Simulation summary

1. tetragonal ordered Ca3Ga0.5Al0.5 (I4/mmm, no. 139): PBEsol density of states within about 0.2 eV of the Fermi level 0.789 states/eV per atom, shear modulus (Hill average) 17.99 GPa, Young's modulus (Hill average) 43.66 GPa, elastic constant C11 49.67 GPa, elastic constant C12 10.45 GPa, elastic constant C13 18.39 GPa
2. MoRh4Pt4 (I4/mmm), (100) surface, 8.2 Å film: r2SCAN+SOC density of states within about 0.2 eV of the Fermi level 1.416 states/eV per atom
3. monoclinic Ba2In2Bi2P (010) (C2/m, no. 12), 6.5-Å-thick slab: HSE06 density of states within about 0.2 eV of the Fermi level 0.185 states/eV per atom
4. tetragonal Hf5N4 (I4/m, no. 87): LDA density of states within about 0.2 eV of the Fermi level 0.440 states/eV per atom
5. cubic TiV2Ir (110) (F-43m, no. 216), 8.5-Å-thick slab: r2SCAN density of states within about 0.2 eV of the Fermi level 1.130 states/eV per atom
6. tetragonal FeIr2Rh (100) (I4/mmm, no. 139), 5.7-Å-thick slab: TM density of states within about 0.2 eV of the Fermi level 1.323 states/eV per atom, spin polarisation near the Fermi level -12.14 %, largest spin moment on one atom 3.049 μB
7. MgLa2Ga2, (100) thin film, approximately 8 Å thick, indexed in the ordered unit cell, with Al on the outermost Ga sites: r2SCAN density of states within about 0.2 eV of the Fermi level 1.202 states/eV per atom
8. tetragonal TaPdZn2 (110) (P4/mmm, no. 123), 6.1-Å-thick slab: r2SCAN (remark: doubtful: the k-mesh, or the interpolation on it, may be too coarse) density of states within about 0.2 eV of the Fermi level 0.739 states/eV per atom
9. hexagonal Mg2Rh (P-62m, no. 189): r2SCAN density of states within about 0.2 eV of the Fermi level 0.329 states/eV per atom
10. orthorhombic TaMoTe4 (Pmn2_1, no. 31), 2D sheet, 2L: r2SCAN+D3(BJ) density of states within about 0.2 eV of the Fermi level 0.418 states/eV per atom
11. monoclinic Fe2Co2Al7 (010) (C2/m, no. 12), 11.1-Å-thick slab: PBEsol density of states within about 0.2 eV of the Fermi level 0.650 states/eV per atom, spin polarisation near the Fermi level -6.77 %, largest spin moment on one atom 1.173 μB
12. Co4PtAl5 (P4/mmm), (110) surface, 4.0 Å film: HSE06 (remark: doubtful: the run may have ended in a false, metastable or unconverged electronic or spin state) density of states within about 0.2 eV of the Fermi level 0.248 states/eV per atom, spin polarisation near the Fermi level 25.48 %, largest spin moment on one atom 1.764 μB
13. tetragonal Mg2Sc2Cu (110) (I4/mmm, no. 139), 9.2-Å-thick slab: SCAN+rVV10 density of states within about 0.2 eV of the Fermi level 0.689 states/eV per atom
14. orthorhombic MgScGa (001) (Pnma, no. 62), 12.4-Å-thick slab: LDA density of states within about 0.2 eV of the Fermi level 0.883 states/eV per atom
15. Cu8In (I4/mmm): r2SCAN+SOC density of states within about 0.2 eV of the Fermi level 0.305 states/eV per atom
16. rhombohedral germanium monophosphide (R-3m, no. 166): rVV10 density of states within about 0.2 eV of the Fermi level 0.080 states/eV per atom